{"compound": "Cu8Sn", "space_group": "I4/mmm", "system": "(001) surface, 3.7 Å film", "method": "HISS", "calculated bandgap energy [eV]": 0.00}
{"compound": "AuAl₂", "system": "slab cut parallel to the (311) plane, ~13 Å thick, outermost Al replaced by In", "method": "HSE06", "calculated bandgap energy [eV]": 0.00}